Computed values

With DD-PBE0 on HSE06 geometries, we obtain for Ta on Si's site in diamond cubic Si in Fd-3m (charge -1, spin 1, about Td symmetry) a N↑ − N↓ summed over all Si atoms of 0.91 electrons and a N↑ − N↓ summed over all Ta atoms of 1.09 electrons.